Simulation summary

[r2SCAN meta-GGA] InGaZnO₄ (amorphous), Zn atom (bonded to 4 O at 1.93 to 2.06 Å), defect-free, quenched sample 1 (remark: such values missed their lab check; a learned potential made the glass): ⁶⁷Zn NMR quadrupolar coupling parameter C_Q = -20.4 MHz, quadrupolar asymmetry = 0.23
[HSE06 + a hydrogenic model with r2SCAN's band mass] α-SnO, Nᵢ defect (remark: an unsure finite-size correction; a lower state may be missing; this method missed its lab check): charge-state transition level (0/−) referenced to the VBM = 0.11 eV, charge-state transition level (0/−) under the CBM = 0.23 eV
[r2SCAN+rVV10] clean TiN(100) surface, reaction imidazole → N2C3H3* + H* (by N-H scission, with the H going to the surface's N), 1.16 nm² cell: H–N separation at the saddle point for the bond that forms = 1.29 angstrom, N–H separation at the saddle point for the bond that breaks = 1.31 angstrom, lower bound on ν_imag of the transition state = 1161 1/cm
[transition-state theory on rev-vdW-DF2//r2SCAN+rVV10] amorphous Si3N4 with 4.3 F and 4.3 NH per nm², reaction N-H* + MoCl5 → N-MoCl4* + HCl, 1.16 nm² cell, gas at 10 Pa (remark: this method missed its lab check on sticking probabilities; its edge-sharing tetrahedra may be unusually reactive; one patch of a glass that a learned potential made; the slab has a lower form): log10 of the site-normalised net rate (s⁻¹) at 150 °C, parallel reactions not considered = -0.6, log10 of the site-normalised net rate (s⁻¹) at 250 °C, parallel reactions not considered = -0.6, log10 of the site-normalised net rate (s⁻¹) at 350 °C, parallel reactions not considered = -0.6, log10 of the site-normalised net rate (s⁻¹) at 450 °C, parallel reactions not considered = -0.6
[DFT (PBEsol)] wurtzite-structure AlN containing 25 at.% magnesium and 25 at.% silicon relative to total cations, stress-free, one quasi-random Al24Mg12Si12N48 cell: static dielectric constant perpendicular to c at fixed strain = 8.81, ε∥(0) for E ∥ c at fixed strain = 10.13
[LAK + Landauer transport] P segregated at the fcc Cu Σ5 (310)[001] symmetric tilt GB, substituting for Cu, 4.95 solute atoms per nm² (remark: the same calculation in r2SCAN missed its lab check on pure metals' clean boundaries; may not be converged): solute-induced increase in specific grain boundary resistance = 0.373 fΩ m², RA = 0.530 fΩ m², average probability of electron reflection = 37.7 %, area-normalised Landauer conductance, G/A = 0.7108 ×10¹⁵ S/m²
[ωB97M-V//ωB97X-D3(BJ)] reaction AlH(NH₃)⁺(g) → Al(NH₃)(g) + H⁺(g) (remark: not checked against measurements; a structure keeps a stray imaginary mode): dissociation energy at 0 K = 10.00 eV
[PW6B95-D3(BJ)//ωB97X-D3(BJ)] exit-channel complex of the gas-phase HfCl₄ + Al(CH₃)₃ → Hf(CH₃)Cl₃ + Al(CH₃)₂Cl ligand exchange, singlet (remark: not checked against measurements): H − H(separated reactants) at 298 K = -79.2 kJ mol⁻¹
[r2SCAN+rVV10] non-crystalline HfO₂ with 6.7 surface OH groups per square nanometer, reaction [CH3S]* + HfCp(NMe2)3 → NMe2* + [CH3S]Hf(C5H5)(NMe2)2 (HfCp(NMe2)3 = (cyclopentadienyl)tris(dimethylamido)hafnium) at a full inhibitor layer of methanethiol (bound by MeSH + OH* → CH3S* + H2O; 3.3 per nm²), 1.19 nm² cell (remark: not checked against measurements; from a constrained structure, not a true saddle; one patch of a glass that a learned potential made; the true top may be higher): transition-state energy referenced to the reactants at infinite separation = -0.43 eV, reaction barrier from the adsorbed state = 0.59 eV
[CCSD(T)//ωB97X-D3(BJ)] the gas-phase ion-pair formation e⁻ + SiHFBrI → SiHFBr⁺ + I⁻ + e⁻ (remark: not checked against measurements): thermochemical threshold at 0 K = 8.13 eV
[r2SCAN meta-GGA] fluorite-type CoSi₂, Ir_Co defect (remark: not checked against measurements): defect relaxation volume = 8.1 Å³, dE_f/dε for biaxial strain in the (001) plane, tension positive = -79 meV/%, ∂E_form/∂ε for [100] uniaxial loading with free lateral relaxation, tensile strain positive = -25 meV/%
[a mean-field microkinetic model on optB88-vdW//rev-vdW-DF2 (worse than guessing on published processes)] Ru(cod)(CO)₃/purge/N₂H₄/purge sequence for thermal ALD of Ru on Ru(0001), doses: 10 Pa for 2 s then 100 Pa for 10 s, with 5 s purges, cod: 1,5-cyclooctadiene (remark: this model missed its lab check; the model has no sink for the precursor's carbon, so any that stays limits growth; no growth of Ru, with solid C favoured; that may be false, as this functional puts deposition too far uphill): net Ru atom uptake per ALD cycle at 100 °C = 0.00 atoms/nm², net Ru atom uptake per ALD cycle at 200 °C = 0.00 atoms/nm², net Ru atom uptake per ALD cycle at 300 °C = 0.00 atoms/nm²